HSE06-D3(BJ)//r2SCAN+rVV10 predicts that the etch step *TiF2 + HF(g) → *TiF2-F + H (on 1 F) (HF splitting its H-F bond; once the site has reacted with 2 HF) on anatase TiO2(001) without adsorbates (1.28 nm² cell) (remark: not checked against measurements; an adsorbed atom ends beneath the surface; other bonds change too; the surface is metastable, as it has a lower form) has an E_product − E_reactants for the same dissociation (reactants separated, product the lowest in energy found and possibly bonded otherwise than written) of -0.56 eV.